Simulation summary

Within r²SCAN+rVV10, an adsorbed indium cluster of 4 atoms on single-layer MoTe₂ (lowest in energy among the flat-lying isomers) is found to have a min. d(In–In), intracluster of 2.95 Å, a shortest distance to a surface Te atom of 3.03 Å, a net atomic charge summed over the cluster, Bader method of 0.42 e, a cluster net spin magnetic moment from Hirshfeld analysis of 0.0 μB and a cluster adhesion energy referenced to the unrelaxed gas-phase cluster in its supported shape (positive means bound) of 2.04 eV.